First-principles data

At the PBEsol level, the band of the symmetric N-H stretch of NH2 bonded to Hf (one mode per cell) at the reacting site after the step O-HfCl3* + NH3 → O-HfCl2(NH2)* + HCl (earlier: HfCl4 binds at O-H and loses Cl as HCl) on hydroxylated α-cristobalite SiO2(101) (single silanols, 4.9 OH/nm²) (computational cell 1.6 nm² in area) (remark: not checked against measurements; the product may have lower forms; rough, from few k-points) shows an infrared intensity (per cell, summed over both in-plane directions) of 42 km/mol. According to PBEsol, the band of the twist of CH2 bonded to C and N (3 modes per cell) at the reacting site after the step N-H* + Hf(NEtMe)4 → N-Hf(NEtMe)3* + HNEtMe on β-Si3N4(0001) with 6.0 NH2 and 6.0 NH per nm² (1.5 nm² cell) (remark: not checked against measurements; the product may have lower forms) has an infrared intensity (per cell, field normal to the surface) of 2.8 km/mol. According to PBEsol, the band of the rock of CH3 bonded to N (mixed with the rock of CH3 bonded to C; the 2nd highest in wavenumber of 3 such; 5 modes per cell) at the reacting site after the step N-H* + Hf(NEtMe)4 → N-Hf(NEtMe)3* + HNEtMe on (10-10) face of AlN whose topmost Al atoms each carry one NH2 and whose topmost N atoms each carry one H (computational cell 0.9 nm² in area) (remark: not checked against measurements; the product may have lower forms; rough, from few k-points) has an infrared intensity (per cell, summed over both in-plane directions) of 83 km/mol. At the PBEsol level, the band of the Ga-H stretch of GaH bonded to three N (one mode per cell) at the reacting site after the step H2(g) → H* + H* (at an adatom and the nearest rest atom (bare Ga and bare Ga)) on clean GaN(0001)-2×2 with Ga adatoms (computational cell 1.0 nm² in area) (remark: not checked against measurements; the product may have lower forms; rough, from few k-points) shows an infrared intensity (per cell, summed over both in-plane directions) of 0.0 km/mol. At the PBEsol level, the band of the antisymmetric Si-Cl stretch of Cl bonded to Si (one mode per cell) at the reacting site after the step SiCl2(g) → SiCl2* (at the two atoms of one dimer (bare Si and bare Si)) on clean Si(001)-(2×1) surface (computational cell 2.4 nm² in area) (remark: not checked against measurements; the product may have lower forms) shows an infrared intensity (per cell, field normal to the surface) of 0.0 km/mol. According to PBEsol, the band of the Ge-S stretch of SH bonded to Ge (mixed with the motion of the slab's own bonds; 4 modes per cell) on SH/H-terminated Ge(100)-(2×1) (one of each per dimer, all SH on the same side of the dimer row) (computational cell 1.3 nm² in area) (remark: not checked against measurements) has an infrared intensity (per cell, field normal to the surface) of 18 km/mol. At the PBEsol level, the band of the O-H stretch of OH bonded to two Al (the higher in wavenumber of 2 such; 2 modes per cell) at the reacting site before the step O-H* + O-HfCl3* → (O)2HfCl2* + HCl (earlier: HfCl4 binds at O-H and loses Cl as HCl) on α-Al2O3(0001) (hydroxylated, bridging OH: 15.3 nm⁻²) (computational cell 1.4 nm² in area) (remark: not checked against measurements; rough, from few k-points) shows an infrared intensity (per cell, summed over both in-plane directions) of 8.2 km/mol. At the rev-vdW-DF2 level, the band of the Mo-Cl stretch of Cl bonded to Mo (mixed with the skeletal bend at Mo bonded to Cl and three O; one mode per cell) at the reacting site after the step O-H* + MoO2Cl2 → O-MoO2Cl* + HCl on hydroxylated bixbyite-type In2O3(111) (3.4 bridging OH nm⁻²) (computational cell 1.8 nm² in area) (remark: not checked against measurements; the product may have lower forms) shows an infrared intensity (per cell, field normal to the surface) of 59 km/mol. At the PBEsol level, the band of the skeletal bend at Hf bonded to five O (mixed with the Hf-O stretch of O bonded to C and two Hf; the lower in wavenumber of 2 such; 2 modes per cell) at the reacting site after the step O-H* + Hf(OMe)4 → O-Hf(OMe)3* + MeOH on HfO2(-111) (monoclinic, hydroxylated, terminal OH 2.3/nm², bridging OH 2.3/nm²) (computational cell 1.3 nm² in area) (remark: not checked against measurements; the product may have lower forms; less sure, as it couples to atoms that were held) shows an infrared intensity (per cell, field normal to the surface) of 15 km/mol. According to r2SCAN+rVV10, the band of the Ga-O stretch of OH bonded to Ga (mixed with the motion of the slab's own bonds; 6 modes per cell) on (110) face of GaAs whose topmost Ga atoms each carry one OH and whose topmost As atoms each carry one H (computational cell 1.4 nm² in area) (remark: not checked against measurements) has an infrared intensity (per cell, field normal to the surface) of 100 km/mol. According to rev-vdW-DF2, the band of the antisymmetric Zn-O stretch of O bonded to four Zn (mixed with the skeletal bend at Zn bonded to two F and two O; skeletal bend at Zn bonded to F and three O; 8 modes per cell) on fluorinated wurtzite ZnO(10-10), with 11.9 F per nm² (1.3 nm² cell) (remark: not checked against measurements) has an infrared intensity (per cell, field normal to the surface) of 81 km/mol.